Computed values

## gas-phase electron-impact dissociative ionization HOCH$_2$CH$_2$OH + e⁻ → CH$_2$CH$_2$OH⁺ (rearranged) + OH + 2e⁻, parent molecule: ethylene glycol
ωB97M-V//ωB97X-D3(BJ) results
thermochemical threshold at 0 K: 10.33 eV

## the gas-phase dissociative ionization e⁻ + Ru(allyl)Br(CO)2 → Ru(allyl)Br(CO)⁺ + CO + 2 e⁻
PBE0-D3(BJ)//ωB97X-D3(BJ) results
remark: not checked against measurements
thermochemical threshold at 0 K: 9.43 eV

## the gas-phase dissociative ionization e⁻ + Re(OMe) → Re + OCH3⁺ (rearranged) + 2 e⁻
ωB97M-V//ωB97X-D3(BJ) results
remark: not checked against measurements
thermochemical threshold at 0 K: 9.92 eV

## electron-impact cracking of SOF$_2$ gas to SF$_2$⁺ + O + 2e⁻
CCSD(T)//ωB97X-D3(BJ) results
remark: not checked against measurements
thermochemical threshold at 0 K: 15.52 eV

## gas-phase dissociative ionization e⁻ + BH2(NEtMe) → BH2⁺ + NEtMe + 2 e⁻
B2GP-PLYP-D3(BJ)//ωB97X-D3(BJ) results
remark: not checked against measurements
thermochemical threshold at 0 K: 13.76 eV

## gas-phase dissociative electron attachment e⁻ + SiMe3(OCH2CF3) → SiMe3⁻ + OCH2CF3
ωB97M-V//ωB97X-D3(BJ) results
remark: not checked against measurements
thermochemical threshold at 0 K: 4.28 eV

## gas-phase ion-pair dissociation e⁻ + GeH$_2$Cl$_2$ → GeH$_2$Cl⁺ + Cl⁻ + e⁻
ωB97M-V//ωB97X-D3(BJ) results
remark: not checked against measurements
thermochemical threshold at 0 K: 8.42 eV

## electron-impact cracking of SbO$_2$(OH) gas to SbO(OH)⁺ + O + 2e⁻
B2GP-PLYP-D3(BJ)//ωB97X-D3(BJ) results
remark: not checked against measurements
thermochemical threshold at 0 K: 12.07 eV

## dissociative ionization of gas-phase SiFI₃ by electron impact to give SiFI₂⁺ + I + 2e⁻
PBE0-D3(BJ)//ωB97X-D3(BJ) results
remark: not checked against measurements
thermochemical threshold at 0 K: 10.60 eV

## the gas-phase ion-pair formation e⁻ + Ge(SiH3) → Ge⁺ + SiH3⁻ + e⁻
B2GP-PLYP-D3(BJ)//ωB97X-D3(BJ) results
remark: not checked against measurements
thermochemical threshold at 0 K: 8.82 eV

## electron-impact cracking of NbOBr$_3$ gas to NbOBr$_2$⁺ + Br + 2e⁻
ωB97M-V//ωB97X-D3(BJ) results
remark: not checked against measurements
thermochemical threshold at 0 K: 12.21 eV

## ionizing collision of an electron with a free SiH$_2$FCl molecule producing SiHFCl + H⁺ + 2e
CCSD(T)//ωB97X-D3(BJ) results
remark: not checked against measurements
thermochemical threshold at 0 K: 17.62 eV

## gas-phase dissociative ionization e⁻ + SbPhCl2 → SbCl2⁺ + Ph + 2 e⁻
B2GP-PLYP-D3(BJ)//ωB97X-D3(BJ) results
remark: not checked against measurements
thermochemical threshold at 0 K: 11.29 eV

## the gas-phase dissociative ionization e⁻ + CI4 → CI3 + I⁺ + 2 e⁻
PBE0-D3(BJ)//ωB97X-D3(BJ) results
thermochemical threshold at 0 K: 11.86 eV

## dissociative electron attachment to gas-phase InH$_2$ yielding H⁻ and InH
ωB97M-V//ωB97X-D3(BJ) results
remark: not checked against measurements
thermochemical threshold at 0 K: 0.69 eV

## gas-phase ion-pair dissociation e⁻ + CCl$_2$Br → CCl$_2$⁺ + Br⁻ + e⁻
PBE0-D3(BJ)//ωB97X-D3(BJ) results
remark: not checked against measurements
thermochemical threshold at 0 K: 8.17 eV

## dissociative electron attachment to gas-phase SeO$_2$Br yielding O⁻ and SeOBr
B2GP-PLYP-D3(BJ)//ωB97X-D3(BJ) results
remark: not checked against measurements
thermochemical threshold at 0 K: 1.07 eV

## gas-phase SiH(OH)⁺ production via e⁻ + SiH(OH)$_2$ → SiH(OH)⁺ + OH + 2e⁻
ωB97M-V//ωB97X-D3(BJ) results
remark: not checked against measurements
thermochemical threshold at 0 K: 12.51 eV

## electron-induced dipolar dissociation of gaseous ScFCl₂ into F⁻ and ScCl₂⁺
PBE0-D3(BJ)//ωB97X-D3(BJ) results
remark: not checked against measurements
thermochemical threshold at 0 K: 10.48 eV

## BCl⁻ formation through loss of neutral PH$_3$ in DEA to gaseous BCl(PH$_3$)
CCSD(T)//ωB97X-D3(BJ) results
remark: not checked against measurements; a ground state's spin is unsure; the neutral has a lower form
thermochemical threshold at 0 K: 0.13 eV

## dissociative electron attachment to gas-phase CF$_3$OH yielding H⁻ and CF$_3$O, parent molecule: trifluoromethanol
B2GP-PLYP-D3(BJ)//ωB97X-D3(BJ) results
remark: not checked against measurements
thermochemical threshold at 0 K: 4.45 eV

## ionizing collision of an electron with a free SiHFCl$_2$ molecule producing SiHCl$_2$ + F⁺ + 2e
B2GP-PLYP-D3(BJ)//ωB97X-D3(BJ) results
remark: not checked against measurements
thermochemical threshold at 0 K: 23.95 eV

## gas-phase dissociative electron attachment e⁻ + InH2(SiMe3) → InH(SiMe3) + H⁻
B2GP-PLYP-D3(BJ)//ωB97X-D3(BJ) results
remark: not checked against measurements
thermochemical threshold at 0 K: 2.35 eV

## ionizing collision of an electron with a free SiH(NiPr$_2$) molecule producing Si(NiPr$_2$) + H⁺ + 2e
B2GP-PLYP-D3(BJ)//ωB97X-D3(BJ) results
remark: not checked against measurements
thermochemical threshold at 0 K: 16.71 eV